Cl5CsSr2 (P4/mmm)
functional: r²SCAN+rVV10
centroid of the occupied Cs p-projected density of states: -5.65 eV
Cl p-band minimum minus Cs p-band maximum: 3.70 eV

CoFe3Sc2 (R-3m)
functional: r2SCAN meta-GGA
frozen-geometry energy gain of ferromagnetic over antiparallel order: 140.4 meV per magnetic atom
change in ferromagnetic stabilization energy per 1% increase in volume: 0.36 meV per magnetic atom
excess volume ΔV/V of the FM configuration over the antiparallel configuration: 0.32 %
ratio of local moment magnitudes in the ferromagnetic state to those in the antiferromagnetic state: 1.15